Calculated properties

formula; space group; system; theory; E_vac − EF [eV]
InFe₃N; Pm3̄m; (111) face; DFT-r2SCAN; 4.6
CsCl-type ruthenium monosilicide; Pm3̄m; (210) face; DFT-PBEsol; 4.8
BaLa2GeS2; P-3m1; (01-11) surface; DFT-r2SCAN; 2.5
Heusler AlZrCo₂; -; (110) face; DFT-r2SCAN; 4.1
SnRh; P6/mmm; (0001) face; DFT-r2SCAN; 4.5
NaCaPt6Cu2B2; P6/mmm; (10-12) surface; DFT-r2SCAN; 4.5
ScZr2N4; I-42d; (001) surface; DFT-r2SCAN; 3.6
Al₅Co₄Mn; P4/mmm; (105) face; DFT-r2SCAN; 4.7
AuHf₂; P6₃/mmc; (101̄1) face; DFT-r2SCAN; 4.0
Ni₄H₃; I4/mmm; (100) face; DFT-r2SCAN; 4.8
Au₂AgCu; P4/mmm; (101) face; DFT-r2SCAN; 4.7
IrRuY₂; Pmma; (111) face; DFT-r2SCAN; 3.6
SnPd₂Ra; Pmmn; (001) face; DFT-r2SCAN; 1.8
Pd₂HoGe; Pnma; (201) face; DFT-r2SCAN; 4.0
ReIr₂O₆; P4₂/mnm; (112) face; DFT-r2SCAN; 6.1
Al₄Zn₂Ag₃Pd₃; P3̄m1; (112̄0) face; DFT-r2SCAN; 4.8
lithium iron dioxide (LiFeO₂); P6₃mc; (101̄0) face; DFT-r2SCAN; 4.7
Pt₂W; Cmcm; (100) face; DFT-r2SCAN; 5.5
PtTi₃N; Pm3̄m; (110) face; DFT-r2SCAN; 3.0
Zr3TaN2; Cmcm; (110) surface; DFT-r2SCAN; 4.0
Ti4NiAg4; I4/mmm; (001) surface; DFT-r2SCAN; 4.5
Mo₂VSi₆; Immm; (001) face; DFT-r2SCAN; 4.5
TaNaTe₂; P6₃/mmc; (101̄3) face; DFT-r2SCAN; 3.7
Y5Ge3C; P63/mcm; (11-20) surface; DFT-r2SCAN; 3.9
LaScGe; I4/mmm; (001) surface; DFT-PBEsol; 2.3
Pt₁₇Co₁₂; I4̄3m; (110) face; DFT-r2SCAN; 5.2
GaNi₂Si₂; I4/mmm; (116) face, without spin polarization; DFT-r2SCAN; 4.6
Al₃Co₇; C2/m; (510) face; DFT-r2SCAN; 4.9
IrNiGe₂; P2₁/c; (101̄) face, without spin polarization; r2SCAN+rVV10; 4.7
RuV₃Si₈; P4/mmm; (113) face; DFT (LDA); 4.7
Ga₂NiSc; Cmcm; (170) face, without spin polarization; DFT-r2SCAN; 3.7
BeCo₂Si; Fm3̄m; (110) face; DFT-r2SCAN; 5.2